Calculated properties

| crystal | space group | system | method | remark | result |
|---|---|---|---|---|---|
| ordered Ta₀.₂₅Nb₀.₇₅N | Pmm2, orthorhombic | - | TPSS | - | near-Fermi-level density of states (DOS, window half-width ≈ 0.4 eV) 0.101 states/eV per atom |
| Hf₅CuSn₃ | P6₃/mcm, hexagonal | +2% biaxial strain in the (0001) plane | DFT (PBEsol) | - | near-Fermi-level density of states (DOS, window half-width ≈ 0.4 eV) 0.719 states/eV per atom; ΔE vs. the undeformed cell 13.91 meV atom⁻¹; avg. in-plane stress (+ = tension) 5.337 GPa |
| W₂MoReS₈ | Pmm2, orthorhombic | on the lattice of W2MoReSe8 | rev-vdW-DF2 | - | near-Fermi-level density of states (DOS, window half-width ≈ 0.4 eV) 0.282 states/eV per atom |
| Pt₇Si₄ | Imm2, orthorhombic | at 4 GPa | r2SCAN meta-GGA | - | near-Fermi-level density of states (DOS, window half-width ≈ 0.4 eV) 0.289 states/eV per atom |
| Fe₃SeTe₂ | P4mm, tetragonal | +3% uniaxial strain along [100] | PBE+D3(BJ) | - | near-Fermi-level density of states (DOS, window half-width ≈ 0.4 eV) 0.736 states/eV per atom; DOS spin polarization near EF 7.19 %; largest atomic spin magnetic moment 2.071 μB; ΔE vs. the undeformed cell 3.481 meV atom⁻¹; uniaxial tensile stress (negative in compression) 1.899 GPa |
| Na₉Ga₄ | Cmcm, orthorhombic | +2% biaxial strain in the (001) plane | DFT-LDA | doubtful | near-Fermi-level density of states (DOS, window half-width ≈ 0.4 eV) 0.394 states/eV per atom |
| ordered TiS₀.₅Se₀.₇₅Te₀.₇₅ | P3m1, trigonal | - | r2SCAN+D3(BJ) | - | near-Fermi-level density of states (DOS, window half-width ≈ 0.4 eV) 0.339 states/eV per atom |
| ZrCo₆Ge₃Si₃ | P-6m2, hexagonal | at 6 GPa | DFT (PBEsol) | - | near-Fermi-level density of states (DOS, window half-width ≈ 0.4 eV) 0.658 states/eV per atom |
| MoVS₃Te | Pmn2₁, orthorhombic | - | PBE+D3(BJ) | doubtful | near-Fermi-level density of states (DOS, window half-width ≈ 0.4 eV) 0.501 states/eV per atom |
| HfWTi₂O₈ | P-4m2, tetragonal | +3% biaxial strain in the (110) plane, other dimensions held | DFT (PBE) | doubtful | near-Fermi-level density of states (DOS, window half-width ≈ 0.4 eV) 0.450 states/eV per atom; DOS spin polarization near EF 55.43 % |
| PtPdSi2 | Cc | +3% biaxial strain in the (010) plane | r2SCAN meta-GGA | - | near-Fermi-level density of states (DOS, window half-width ≈ 0.4 eV) 0.239 states/eV per atom |
| Hf3Ti5N8 | P2/m | +3% biaxial strain in the (001) plane, other dimensions held | DFT (PBEsol) | - | near-Fermi-level density of states (DOS, window half-width ≈ 0.4 eV) 0.415 states/eV per atom; ΔE vs. the undeformed cell 34.60 meV atom⁻¹; avg. in-plane stress (+ = tension) 17.39 GPa |
| YScTi2O6 | P21/c | - | DFT (PBEsol) | - | near-Fermi-level density of states (DOS, window half-width ≈ 0.4 eV) 0.430 states/eV per atom; DOS spin polarization near EF 65.68 %; largest atomic spin magnetic moment 0.766 μB |
| TiPt₃Se₈ | C2/m, monoclinic | -2.4% biaxial strain in the (100) plane | rev-vdW-DF2 | - | near-Fermi-level density of states (DOS, window half-width ≈ 0.4 eV) 0.345 states/eV per atom; ΔE vs. the undeformed cell 10.14 meV atom⁻¹; avg. in-plane stress (+ = tension) -3.123 GPa |
| Pt₃NiGe₂Si₂ | Pm, monoclinic | +2.4% uniaxial strain along [001] | revPBE | - | near-Fermi-level density of states (DOS, window half-width ≈ 0.4 eV) 0.329 states/eV per atom; ΔE vs. the undeformed cell 3.470 meV atom⁻¹; uniaxial tensile stress (negative in compression) 2.769 GPa |
| HfNb₃N₄ | Pmm2, orthorhombic | - | r2SCAN meta-GGA | - | near-Fermi-level density of states (DOS, window half-width ≈ 0.4 eV) 0.308 states/eV per atom; configurational energy (Imm2 ordering taken as zero) 1.076 meV atom⁻¹ |